Task: estimate the r²SCAN+rVV10 result for a shorted capacitor of polar (Pca21) HfO2 (001) between W(110) electrodes (8 cation planes thick, bcc W strained to fit the film, abrupt single-domain model, polarization counted from cubic fluorite, with 1/2 N added for each outermost cation at its top interface, polarized away from the top interface, at the interface that the polarization points toward) (remark: not checked against measurements).
Answer: areal density of contacts from the film's O to the electrode's W 8.9 per nm², shortest length of contacts from the film's O to the electrode's W 2.02 Å, mean length of contacts from the film's O to the electrode's W 2.10 Å, areal density of contacts from the film's Hf to the electrode's W 30.6 per nm², shortest length of contacts from the film's Hf to the electrode's W 2.82 Å and mean length of contacts from the film's Hf to the electrode's W 3.27 Å